Calculated properties

Formula  Symmetry  System  Theory  Remark  Result
HfZrN2  P-6m2, #187  +3% equibiaxial strain in (11-20)  PBE  -  D(E) averaged from about 0.2 eV below to about 0.2 eV above EF 0.302 states/eV per atom; average of the two in-plane principal stresses (tension taken as positive) 14.62 GPa
GeSb2Se2Te2  R-3m, #166  -  MACE-MPA-0 (machine-learned potential)  without LO-TO splitting  highest Γ-point phonon frequency 155 cm⁻¹
CsRbO  F-43m  -1.5% biaxial strain in the (001) plane, other dimensions held  r2SCAN  doubtful  directional harmonic mean hole mass ⟨1/mh*⟩⁻¹ 2.478 m0
cristobalite-type boron phosphate  -  [100] axis strained by +1%, remaining dimensions unchanged  PBE  doubtful  directional harmonic mean hole mass ⟨1/mh*⟩⁻¹ 3.856 m0
HfSi2N4  Imma  on the lattice of GeSi2N4  r2SCAN+rVV10  -  calculated bandgap energy 0.93 eV
H2SnMoO6  R-3  -  PET-OMAD-S (machine-learned potential)  -  lowest zone-center optical phonon frequency (negative if imaginary) -1391 cm⁻¹
AgPd6AuSn4  C2/m  -1% biaxial strain in the (001) plane  PBEsol  -  V/N 16.8 Å³/atom
ScInN2  Pm, #6  -  PET-MAD-S 1.6 (machine-learned potential)  -  formation energy -1.07 eV per atom
Mn3Se2Te  P3m1, #156  -  PBEsol  -  mass per unit volume 5.483 g/cm³; mean distance to the closest neighbouring atom 2.436 angstrom; a 3.931 angstrom; lattice parameter c 20.38 angstrom; Mn-site bond distance averaged over the first neighbor shell 2.491 angstrom
Hf3ZrO8  P-4m2, #115  -  PBEsol  -  a 3.572 angstrom; lattice parameter c 10.29 angstrom; mass per unit volume 9.542 g/cm³; mean distance to the closest neighbouring atom 2.074 angstrom; min. Zr–1NN distance 2.074 angstrom; longest Zr–neighbour distance in the first coordination sphere 2.074 angstrom
Mo2CoAl  F-43m  on the lattice of Cr2CoAl  LDA  -  average Fermi velocity 3.090 10⁵ m/s; largest atomic spin magnetic moment 0.000 Bohr magnetons
Ta4Ni2B  Fd-3m, #227  -  PBE  -  largest atomic spin magnetic moment 0.000 Bohr magnetons